DFT results

Zn2Ti3O8 (C2/m) / r²SCAN / occupation n_3d per Zn atom: 9.9 / occupied Zn 3d band center relative to the valence band maximum: -4.41 eV / occupation n_3d per Ti atom: 1.9 / occupied Ti 3d band center relative to the valence band maximum: -3.29 eV / occupation n_2p per O atom: 5.0 / occupied O 2p band center relative to the valence band maximum: -2.58 eV
KTbGeS4 (P21) / r2SCAN+rVV10 / occupation n_3p per K atom: 6.0 / occupied K 3p band center relative to the valence band maximum: -12.79 eV / occupation n_5d per Tb atom: 1.7 / occupation n_4s per Ge atom: 1.1 / occupied Ge 4s band center relative to the valence band maximum: -9.82 eV / occupation n_4p per Ge atom: 2.2
monoclinic LaAg3P2S8 (C2/c) / r²SCAN / occupation n_3p per S atom: 4.6 / occupied S 3p band center relative to the valence band maximum: -2.85 eV
CoTeO3 (Pnma) / r2SCAN+U / occupation n_3d per Co atom: 7.2 / occupied Co 3d band center relative to the valence band maximum: -3.00 eV / occupation n_5s per Te atom: 1.4 / occupied Te 5s band center relative to the valence band maximum: -8.30 eV / occupation n_5p per Te atom: 1.9 / occupied Te 5p band center relative to the valence band maximum: -4.85 eV
YCoB (P4/nmm) / r2SCAN+rVV10 / occupation n_4d per Y atom: 2.0 / barycentre of the filled part of the Y 4d band referenced to the Fermi energy: -1.94 eV / occupation n_3d per Co atom: 7.8 / barycentre of the filled part of the Co 3d band referenced to the Fermi energy: -2.31 eV / occupation n_2p per B atom: 2.6 / barycentre of the filled part of the B 2p band referenced to the Fermi energy: -3.32 eV
trigonal BaLaMg2Sn2 (P-3m1) / r²SCAN / occupation n_5p per Ba atom: 6.0 / barycentre of the filled part of the Ba 5p band referenced to the Fermi energy: -14.25 eV / occupation n_5d per La atom: 2.6 / barycentre of the filled part of the La 5d band referenced to the Fermi energy: -2.16 eV / occupation n_4f per La atom: 0.1 / barycentre of the filled part of the La 4f band referenced to the Fermi energy: -1.55 eV
trigonal BaCoIrO6 (P312) / r2SCAN+U / occupation n_2p per O atom: 4.9 / occupied O 2p band center relative to the valence band maximum: -3.57 eV
rhombohedral NaBa3TaS6 (R-3c) / r2SCAN+rVV10 / occupation n_5p per Ba atom: 6.0 / occupied Ba 5p band center relative to the valence band maximum: -11.86 eV / occupation n_5d per Ta atom: 3.5 / occupation n_3p per S atom: 5.1 / occupied S 3p band center relative to the valence band maximum: -1.70 eV
orthorhombic MgSn2O3 (Pnma) / r²SCAN / occupation n_5s per Sn atom: 1.5 / occupied Sn 5s band center relative to the valence band maximum: -5.49 eV / occupation n_5p per Sn atom: 1.4 / occupied Sn 5p band center relative to the valence band maximum: -4.04 eV / occupation n_2p per O atom: 5.1 / occupied O 2p band center relative to the valence band maximum: -4.38 eV
tetragonal CsNa2SbS4 (I-42m) / r2SCAN+rVV10 / occupation n_5p per Cs atom: 6.0 / occupied Cs 5p band center relative to the valence band maximum: -6.73 eV / occupation n_5s per Sb atom: 1.3 / occupied Sb 5s band center relative to the valence band maximum: -10.08 eV / occupation n_5p per Sb atom: 2.5 / occupation n_3p per S atom: 4.9
cubic Ni21Sn2P6 (Fm-3m) / r²SCAN / occupation n_3p per P atom: 3.8 / barycentre of the filled part of the P 3p band referenced to the Fermi energy: -6.18 eV
orthorhombic SrAg5Al7 (Imm2) / r²SCAN / occupation n_4d per Ag atom: 9.7 / barycentre of the filled part of the Ag 4d band referenced to the Fermi energy: -5.89 eV / occupation n_3p per Al atom: 2.4 / barycentre of the filled part of the Al 3p band referenced to the Fermi energy: -3.65 eV